Computed values

At the GGA-PBEsol level, the band of the Si-O stretch of OH bonded to Si (the higher in wavenumber of 2 such; one mode per cell) at the reacting site after the step Zn-O-H* + Hf(NMe2)4 → Zn-O-Hf(NMe2)3* + HNMe2 (earlier: ZnMe2 binds at O-H and loses Me as CH4, then H2O replaces the grafted group's Me with OH, releasing CH4) on α-cristobalite SiO2(101) slab bearing 4.9 single silanols (≡Si-OH) per square nanometer of surface (cell area 1.6 nm²) (remark: the product may have lower forms) shows a mean length of the stretching bonds of 1.615 Å.